We ran PBEsol on Ba2AuSb in P4/mmm and found that its ρ0λ averaged over transport directions is 37.35 10⁻¹⁶ Ω m², its basal-plane ρλ is 67.11 10⁻¹⁶ Ω m², its ρ0 × λ (∥ c) is 19.79 10⁻¹⁶ Ω m², its νH is 0.278, its polycrystalline longitudinal sound velocity is 2.893 km s⁻¹ and its shear sound speed (polycrystalline) is 1.604 km s⁻¹.
When Ir8Mn in I4/mmm is calculated with HSE06, the volume is 14.0 A^3/atom.
When Rb2P3N3 in Fmmm is calculated with PET-OMat-S+D3(BJ) (machine-learned potential) (remark: doubtful: it relaxed to a cell whose proportions differ from the given one's by over 8%), the highest Γ-point phonon frequency of the simulation cell is 1348 cm^-1 and the mixing enthalpy with respect to I4/mcm RbN3 and I4/mcm RbP3 is 132.2 meV atom⁻¹.
When Cu2Ga3 in P-3m1 is calculated with r2SCAN-L, the heat of formation is -0.02 eV atom⁻¹.